optB88-vdW on rev-vdW-DF2 geometries predicts that an ordered monolayer of C6H6O (R-OH → RO* + ½ H2, R = phenyl) on bare Ru(0001) (4.54 molecules per nm², 2 per cell) (remark: this kind of calculation missed its lab check; such changes were mostly too negative; noisy by about 0.05 eV) has a ΔΦ of -1.29 eV.

BEEF-vdW on rev-vdW-DF2 geometries predicts that an ordered monolayer of the alcohol C10H5F17O (R-OH → RO* + ½ H2, R = 1H,1H,2H,2H-perfluorodecyl) on unfunctionalized RuAl(110) (3.19 molecules per nm², 2 per cell) (remark: this kind of calculation missed its lab check; r2SCAN+rVV10's magnetism here may be an artefact; such changes were mostly too negative) has a ΔΦ of -0.04 eV.

optB88-vdW on rev-vdW-DF2 geometries predicts that an ordered monolayer of the amine C18H39N (R-NH2 → RNH2*, R = octadecyl) on unfunctionalized AlN(101̄0) (2.59 molecules per nm², 2 per cell) (remark: this kind of calculation missed its lab check; such changes were mostly too negative; protons moved, so the layer isn't quite the equation's product) has a work function change upon coating (vacuum level shift, no band bending) of -0.91 eV.

rev-vdW-DF2 gives an ordered monolayer of the thiol C11H25NS (R-SH → RS* + H*, R = 11-aminoundecyl, H* on a surface anion) on clean (101) facet of anatase-phase TiO₂ (5.17 molecules per nm², 2 per cell) (remark: this kind of calculation missed its lab check; such changes were mostly too negative; protons moved, so the layer isn't quite the equation's product) a work function change upon coating (vacuum level shift, no band bending) of -1.21 eV.

BEEF-vdW on rev-vdW-DF2 geometries predicts that an ordered monolayer of the thiol C6H6S (R-SH → RS* + ½ H2, R = phenyl) on bare (0001) surface of θ-TaN ending in an Ta layer (4.48 molecules per nm², 2 per cell) (remark: this kind of calculation missed its lab check; such changes were mostly too negative; a ring has leant over, and binds through its carbons) has a ΔΦ of -2.07 eV.

rev-vdW-DF2 gives an ordered monolayer of the alcohol C8H18O (R-OH → RO* + ½ H2, R = octyl) on bare Au(111) surface (4.58 molecules per nm², 1 per cell) (remark: this kind of calculation missed its lab check; such changes were mostly too negative; without the herringbone reconstruction) a ΔΦ of -0.84 eV.

BEEF-vdW on rev-vdW-DF2 geometries predicts that an ordered monolayer of the sulfonic acid C12H26O3S (R-SO3H → RSO3* + ½ H2, R = dodecyl) on bare Ag(111) surface (3.47 molecules per nm², 1 per cell) (remark: this kind of calculation missed its lab check; such changes were mostly too negative) has a ΔΦ of 0.94 eV.

BEEF-vdW on rev-vdW-DF2 geometries predicts that an ordered monolayer of the phosphonic acid C8H19O3P (R-PO(OH)2 → RPO3H* + ½ H2, R = octyl) on bare Pt(111) surface (5 molecules per nm², 1 per cell) (remark: this kind of calculation missed its lab check; such changes were mostly too negative; includes a rearrangement of the surface) has a ΔΦ of -2.12 eV.

r2SCAN+rVV10 on rev-vdW-DF2 geometries gives an ordered monolayer of the silanetriol C8H20O3Si (O-H* + R-Si(OH)3 → O-Si(OH)2R* + H2O, R = octyl) on monoclinic HfO₂(001) hydroxylated to 7.6 bridging OH nm⁻² (3.79 molecules per nm², 1 per cell) (remark: this kind of calculation missed its lab check; such changes were mostly too negative; the silanes aren't cross-linked) a work function change upon coating (vacuum level shift, no band bending) of -0.59 eV.

r2SCAN+rVV10 on rev-vdW-DF2 geometries gives an ordered monolayer of the alcohol C4H10O (R-OH → RO* + H*, R = butyl, H* on a surface anion) on unfunctionalized MgO(100) (3.25 molecules per nm², 2 per cell) (remark: this kind of calculation missed its lab check; such changes were mostly too negative; protons moved, so the layer isn't quite the equation's product) a work function change upon coating (vacuum level shift, no band bending) of 0.00 eV.

rev-vdW-DF2 predicts that an ordered monolayer of the aminosilane C11H19NSi (O-H* + R-SiMe2(NMe2) → O-SiMe2R* + HNMe2, R = benzyl) on (0001) plane of low quartz (α-SiO₂) with a silanol number of 9.7 OH/nm² (all geminal) (1.95 molecules per nm², 2 per cell) (remark: this kind of calculation missed its lab check; such changes were mostly too negative) has a work function change upon coating (vacuum level shift, no band bending) of -0.67 eV.

optB88-vdW on rev-vdW-DF2 geometries gives an ordered monolayer of the carboxylic acid C13H23F3O2 (R-COOH → RCOO* + H*, R = 12,12,12-trifluorododecyl, H* on a surface anion) on clean rutile SnO₂(110) (2.33 molecules per nm², 1 per cell) (remark: this kind of calculation missed its lab check; sensitive to the slab's thickness; such changes were mostly too negative) a work function change upon coating (vacuum level shift, no band bending) of -1.06 eV.

optB88-vdW on rev-vdW-DF2 geometries gives an ordered monolayer of the alkyne C12H5F17 (C-H* + R-C≡CH → C-CH=CHR*, R = 1H,1H,2H,2H-perfluorodecyl) on diamond(111) with complete H termination of the top C atoms, one H each (3.04 molecules per nm², 1 per cell) (remark: this kind of calculation missed its lab check; such changes were mostly too negative) a work function change upon coating (vacuum level shift, no band bending) of 0.54 eV.

rev-vdW-DF2 predicts that an ordered monolayer of the thiol C11H22S (R-SH → RS* + H*, R = undec-10-enyl, H* on a surface anion) on bare GaN(10-10) (3.04 molecules per nm², 1 per cell) (remark: this kind of calculation missed its lab check; such changes were mostly too negative) has a work function change upon coating (vacuum level shift, no band bending) of -0.01 eV.

BEEF-vdW on rev-vdW-DF2 geometries gives an ordered monolayer of the alcohol C10H5F17O (R-OH → RO* + ½ H2, R = 1H,1H,2H,2H-perfluorodecyl) on bare Cu(100) surface (2.25 molecules per nm², 1 per cell) (remark: this kind of calculation missed its lab check; such changes were mostly too negative) a ΔΦ of -0.40 eV.

BEEF-vdW on rev-vdW-DF2 geometries predicts that an ordered monolayer of the thiol C11H25NS (R-SH → RS* + ½ H2, R = 11-aminoundecyl) on bare W(110) surface (4.04 molecules per nm², 2 per cell) (remark: this kind of calculation missed its lab check; such changes were mostly too negative) has a ΔΦ of -2.41 eV.

r2SCAN+rVV10 on rev-vdW-DF2 geometries gives an ordered monolayer of the phosphonic acid C6H6F9O3P (R-PO(OH)2 → RPO3H* + ½ H2, R = 1H,1H,2H,2H-perfluorohexyl) on bare Al(111) surface (2.9 molecules per nm², 1 per cell) (remark: this kind of calculation missed its lab check; such changes were mostly too negative; a thicker slab binds a little more weakly) a ΔΦ of -0.47 eV.

BEEF-vdW on rev-vdW-DF2 geometries gives an ordered monolayer of the thiol C6HF5S (R-SH → RS* + ½ H2, R = pentafluorophenyl) on bare Mo(110) surface (4.09 molecules per nm², 2 per cell) (remark: this kind of calculation missed its lab check; such changes were mostly too negative) a ΔΦ of 0.42 eV.

rev-vdW-DF2 gives an ordered monolayer of the thiol C12H26S (R-SH → RS* + ½ H2, R = dodecyl) on unfunctionalized NiAl(110) (4.33 molecules per nm², 1 per cell) (remark: this kind of calculation missed its lab check; such changes were mostly too negative) a ΔΦ of -1.30 eV.

rev-vdW-DF2 gives an ordered monolayer of the silanetriol C10H7F17O3Si (O-H* + R-Si(OH)3 → O-Si(OH)2R* + H2O, R = 1H,1H,2H,2H-perfluorodecyl) on hydroxylated wurtzite ZnO(0001), with 5.6 bridging OH per nm² (2.22 molecules per nm², 2 per cell) (remark: this kind of calculation missed its lab check; the polar slab has an unscreened field; such changes were mostly too negative; the silanes aren't cross-linked; protons moved, so the layer isn't quite the equation's product; includes a rearrangement of the surface) a work function change upon coating (vacuum level shift, no band bending) of 2.46 eV.

rev-vdW-DF2 predicts that an ordered monolayer of the phosphonic acid C11H25O4P (R-PO(OH)2 → RPO3H* + ½ H2, R = 11-hydroxyundecyl) on bare Rh(111) surface (4.6 molecules per nm², 2 per cell) (remark: this kind of calculation missed its lab check; such changes were mostly too negative) has a ΔΦ of -1.71 eV.

BEEF-vdW on rev-vdW-DF2 geometries gives an ordered monolayer of the sulfonic acid C4H10O3S (R-SO3H → RSO3* + ½ H2, R = butyl) on bare TiN(100) (4.48 molecules per nm², 2 per cell) (remark: this kind of calculation missed its lab check; such changes were mostly too negative) a ΔΦ of 1.17 eV.

BEEF-vdW on rev-vdW-DF2 geometries predicts that an ordered monolayer of the carboxylic acid C11H5F17O2 (R-COOH → RCOO* + H*, R = 1H,1H,2H,2H-perfluorodecyl, H* on a surface anion) on α-Al₂O₃ (surface orientation (11̄02), no adsorbates) (3.08 molecules per nm², 3 per cell) (remark: this kind of calculation missed its lab check; such changes were mostly too negative) has a work function change upon coating (vacuum level shift, no band bending) of 0.01 eV.

r2SCAN+rVV10 on rev-vdW-DF2 geometries predicts that an ordered monolayer of the phosphonic acid C10H6F17O3P (R-PO(OH)2 → RPO3H* + ½ H2, R = 1H,1H,2H,2H-perfluorodecyl) on bare Ni(111) surface (2.4 molecules per nm², 1 per cell) (remark: this kind of calculation missed its lab check; such changes were mostly too negative) has a ΔΦ of 0.22 eV.

r2SCAN+rVV10 on rev-vdW-DF2 geometries gives an ordered monolayer of the phosphonic acid C7H9O3P (R-PO(OH)2 → RPO3H* + ½ H2, R = benzyl) on bare Ta(110) surface (5.21 molecules per nm², 2 per cell) (remark: this kind of calculation missed its lab check; such changes were mostly too negative) a ΔΦ of -2.75 eV.

r2SCAN+rVV10 on rev-vdW-DF2 geometries predicts that an ordered monolayer of the thiol C6HF5S (R-SH → RS* + ½ H2, R = pentafluorophenyl) on bare Ir(111) surface (2.62 molecules per nm², 1 per cell) (remark: this kind of calculation missed its lab check; such changes were mostly too negative; a ring has leant over, and binds through its carbons) has a ΔΦ of -0.28 eV.

optB88-vdW on rev-vdW-DF2 geometries predicts that an ordered monolayer of the phosphonic acid C8H19O3P (R-PO(OH)2 → RPO3H* + ½ H2, R = octyl) on bare Ti(0001) surface (3.37 molecules per nm², 1 per cell) (remark: this kind of calculation missed its lab check; r2SCAN+rVV10's magnetism here may be an artefact; such changes were mostly too negative; noisy by about 0.05 eV; a packing that reacted further is lower, so the layer may not last; without spin, though the layer may be magnetic) has a ΔΦ of -1.87 eV.

rev-vdW-DF2 predicts that an ordered monolayer of the phosphonic acid C6H7O3P (R-PO(OH)2 → RPO3H* + H*, R = phenyl, H* on a surface anion) on bare tetragonal SrTiO3(001), SrO-ended (2.2 molecules per nm², 2 per cell) (remark: this kind of calculation missed its lab check; such changes were mostly too negative; protons moved, so the layer isn't quite the equation's product; includes a rearrangement of the surface) has a work function change upon coating (vacuum level shift, no band bending) of 1.96 eV.

rev-vdW-DF2 predicts that an ordered monolayer of the thiol C12H26S (R-SH → RS* + ½ H2, R = dodecyl) on bare CoSi2(111), ending in a Si-Co-Si trilayer (5.47 molecules per nm², 2 per cell) (remark: this kind of calculation missed its lab check; such changes were mostly too negative) has a ΔΦ of -2.38 eV.

BEEF-vdW on rev-vdW-DF2 geometries gives an ordered monolayer of C6H6O (R-OH → RO* + H*, R = phenyl, H* on a surface anion) on bare monoclinic WO3(001) (1.84 molecules per nm², 1 per cell) (remark: this kind of calculation missed its lab check; such changes were mostly too negative; protons moved, so the layer isn't quite the equation's product) a work function change upon coating (vacuum level shift, no band bending) of -0.92 eV.

rev-vdW-DF2 predicts that an ordered monolayer of the amine C8H19N (R-NH2 → RNH2*, R = octyl) on bare Re(0001) surface (3.81 molecules per nm², 1 per cell) (remark: this kind of calculation missed its lab check; such changes were mostly too negative) has a ΔΦ of -2.64 eV.

rev-vdW-DF2 predicts that an ordered monolayer of the carboxylic acid C11H5F17O2 (R-COOH → RCOO* + ½ H2, R = 1H,1H,2H,2H-perfluorodecyl) on bare Nb(110) surface (3.26 molecules per nm², 1 per cell) (remark: this kind of calculation missed its lab check; such changes were mostly too negative; a carboxylate has bent over, and binds through its carbon too) has a ΔΦ of 0.70 eV.